First-principles data

HSE06 gives BaSn(BO3)2 (R-3) a lattice thermal conductivity along a at 300 K by the Boltzmann equation in HSE06 of 5.56 W/(m K), a lattice thermal conductivity along b at 300 K by the Boltzmann equation in HSE06 of 5.56 W/(m K), a lattice thermal conductivity along c at 300 K by the Boltzmann equation in HSE06 of 2.76 W/(m K), a free path beyond which half of the heat is carried at 300 K by the Boltzmann equation in HSE06 of 30.4 nm, a mean lattice thermal conductivity with one isotope of each element at 300 K by the Boltzmann equation in HSE06 of 4.68 W/(m K) and a share of the heat-carrying phonons' scattering that is by four-phonon collisions at 300 K by the Boltzmann equation in HSE06 of 13.4 %. Experiment gives it a thermal conductivity of 5.4 W/(m K) (low-temperature cofired ceramic) and a thermal conductivity of 5.3 W/(m K) (dolomite type, ceramic).

HSE06 gives Pm₂Se₃ (Pnma) a lattice thermal conductivity along a at 300 K by the Boltzmann equation in HSE06 of 1.82 W/(m K), a lattice thermal conductivity along b at 300 K by the Boltzmann equation in HSE06 of 2.85 W/(m K), a lattice thermal conductivity along c at 300 K by the Boltzmann equation in HSE06 of 1.78 W/(m K), a free path beyond which half of the heat is carried at 300 K by the Boltzmann equation in HSE06 of 13.6 nm, a mean lattice thermal conductivity with one isotope of each element at 300 K by the Boltzmann equation in HSE06 of 2.18 W/(m K) and a share of the heat-carrying phonons' scattering that is by four-phonon collisions at 300 K by the Boltzmann equation in HSE06 of 8.0 %.

HSE06 predicts that La₂InN (Cmcm) (remark: without scattering by electrons; metallic, and in good metals electrons carry most of the heat; the lattice part leaves out scattering by electrons, so may be too high) has a lattice thermal conductivity along a at 300 K by the Boltzmann equation in HSE06 of 2.90 W/(m K), a lattice thermal conductivity along b at 300 K by the Boltzmann equation in HSE06 of 1.71 W/(m K), a lattice thermal conductivity along c at 300 K by the Boltzmann equation in HSE06 of 3.93 W/(m K), a mean lattice thermal conductivity with one isotope of each element at 300 K by the Boltzmann equation in HSE06 of 2.85 W/(m K) and a lattice thermal conductivity in its best direction at 300 K by the Boltzmann equation in HSE06 of 3.93 W/(m K).

HSE06 predicts that Sr2GaNbO6 (I4/m) has a lattice thermal conductivity along a at 300 K by the Boltzmann equation in HSE06 of 3.69 W/(m K), a lattice thermal conductivity along b at 300 K by the Boltzmann equation in HSE06 of 3.69 W/(m K), a lattice thermal conductivity along c at 300 K by the Boltzmann equation in HSE06 of 4.51 W/(m K), a free path beyond which half of the heat is carried at 300 K by the Boltzmann equation in HSE06 of 2.9 nm, a mean lattice thermal conductivity with one isotope of each element at 300 K by the Boltzmann equation in HSE06 of 3.97 W/(m K) and a share of the heat-carrying phonons' scattering that is by four-phonon collisions at 300 K by the Boltzmann equation in HSE06 of 15.0 %.

HSE06 predicts that LiTlSnO₄ (Pmc2₁) has a lattice thermal conductivity along a at 300 K by the Boltzmann equation in HSE06 of 7.78 W/(m K), a lattice thermal conductivity along b at 300 K by the Boltzmann equation in HSE06 of 3.57 W/(m K), a lattice thermal conductivity along c at 300 K by the Boltzmann equation in HSE06 of 3.55 W/(m K), a free path beyond which half of the heat is carried at 300 K by the Boltzmann equation in HSE06 of 25.2 nm, a mean lattice thermal conductivity with one isotope of each element at 300 K by the Boltzmann equation in HSE06 of 5.00 W/(m K) and a share of the heat-carrying phonons' scattering that is by four-phonon collisions at 300 K by the Boltzmann equation in HSE06 of 7.0 %.

HSE06 predicts that pseudowollastonite-type SrSiO₃ has a lattice thermal conductivity along a at 300 K by the Boltzmann equation in HSE06 of 2.15 W/(m K), a lattice thermal conductivity along b at 300 K by the Boltzmann equation in HSE06 of 2.07 W/(m K), a lattice thermal conductivity along c at 300 K by the Boltzmann equation in HSE06 of 2.70 W/(m K), a free path beyond which half of the heat is carried at 300 K by the Boltzmann equation in HSE06 of 25.8 nm, a mean lattice thermal conductivity with one isotope of each element at 300 K by the Boltzmann equation in HSE06 of 2.37 W/(m K) and a share of the heat-carrying phonons' scattering that is by four-phonon collisions at 300 K by the Boltzmann equation in HSE06 of 9.1 %.

HSE06 predicts that Zn₂NiSeO₆ (C2/c) (remark: without scattering by spins) has a lattice thermal conductivity along a at 300 K by the Boltzmann equation in HSE06 of 10.34 W/(m K), a lattice thermal conductivity along b at 300 K by the Boltzmann equation in HSE06 of 13.44 W/(m K), a lattice thermal conductivity along c at 300 K by the Boltzmann equation in HSE06 of 14.43 W/(m K), a mean lattice thermal conductivity with one isotope of each element at 300 K by the Boltzmann equation in HSE06 of 12.95 W/(m K) and a lattice thermal conductivity in its best direction at 300 K by the Boltzmann equation in HSE06 of 14.46 W/(m K).

HSE06 predicts that YSc₂N₃ (P3̄m1) has a lattice thermal conductivity along a at 300 K by the Boltzmann equation in HSE06 of 16.77 W/(m K), a lattice thermal conductivity along b at 300 K by the Boltzmann equation in HSE06 of 16.77 W/(m K), a lattice thermal conductivity along c at 300 K by the Boltzmann equation in HSE06 of 15.06 W/(m K), a free path beyond which half of the heat is carried at 300 K by the Boltzmann equation in HSE06 of 36.8 nm, a mean lattice thermal conductivity with one isotope of each element at 300 K by the Boltzmann equation in HSE06 of 16.20 W/(m K) and a share of the heat-carrying phonons' scattering that is by four-phonon collisions in HSE06 at 300 K of 5.8 %.

HSE06 predicts that cubic Y2O3 (Ia-3) has a lattice thermal conductivity along a at 300 K by the Boltzmann equation in HSE06 of 12.93 W/(m K), a lattice thermal conductivity along b at 300 K by the Boltzmann equation in HSE06 of 12.93 W/(m K), a lattice thermal conductivity along c at 300 K by the Boltzmann equation in HSE06 of 12.93 W/(m K), a free path beyond which half of the heat is carried at 300 K by the Boltzmann equation in HSE06 of 126.2 nm, a mean lattice thermal conductivity with one isotope of each element at 300 K by the Boltzmann equation in HSE06 of 13.02 W/(m K) and a share of the heat-carrying phonons' scattering that is by four-phonon collisions at 300 K by the Boltzmann equation in HSE06 of 2.0 %. In experiments on Y2O3 (Ia-3), the thermal conductivity is 13.5 W/(m K) (cubic, single crystal, 300 K) and the thermal conductivity is 13.4 W/(m K) (cubic, single crystal).

HSE06 gives Zr₃Al₂N (P4₁32) (remark: without scattering by electrons or spins, k-mesh untested; metallic, and in good metals electrons carry most of the heat; the lattice part leaves out scattering by electrons, so may be too high) a lattice thermal conductivity along a at 300 K by the Boltzmann equation in HSE06 of 8.31 W/(m K), a lattice thermal conductivity along b at 300 K by the Boltzmann equation in HSE06 of 8.31 W/(m K), a lattice thermal conductivity along c at 300 K by the Boltzmann equation in HSE06 of 8.31 W/(m K), a mean lattice thermal conductivity with one isotope of each element at 300 K by the Boltzmann equation in HSE06 of 8.54 W/(m K) and a lattice thermal conductivity in its best direction at 300 K by the Boltzmann equation in HSE06 of 8.31 W/(m K).

HSE06 gives IrP₃O₉ (P1̄) a lattice thermal conductivity along a at 300 K by the Boltzmann equation in HSE06 of 6.40 W/(m K), a lattice thermal conductivity along b at 300 K by the Boltzmann equation in HSE06 of 4.82 W/(m K), a lattice thermal conductivity along c at 300 K by the Boltzmann equation in HSE06 of 5.91 W/(m K), a free path beyond which half of the heat is carried at 300 K by the Boltzmann equation in HSE06 of 34.7 nm, a mean lattice thermal conductivity with one isotope of each element at 300 K by the Boltzmann equation in HSE06 of 5.77 W/(m K) and a share of the heat-carrying phonons' scattering that is by four-phonon collisions at 300 K by the Boltzmann equation in HSE06 of 31.7 %.

HSE06 gives stannite-type CuZn₂GaS₄ a lattice thermal conductivity along a at 300 K by the Boltzmann equation in HSE06 of 14.59 W/(m K), a lattice thermal conductivity along b at 300 K by the Boltzmann equation in HSE06 of 14.59 W/(m K), a lattice thermal conductivity along c at 300 K by the Boltzmann equation in HSE06 of 15.34 W/(m K), a free path beyond which half of the heat is carried at 300 K by the Boltzmann equation in HSE06 of 285.8 nm, a mean lattice thermal conductivity with one isotope of each element at 300 K by the Boltzmann equation in HSE06 of 15.04 W/(m K) and a share of the heat-carrying phonons' scattering that is by four-phonon collisions at 300 K by the Boltzmann equation in HSE06 of 14.9 %.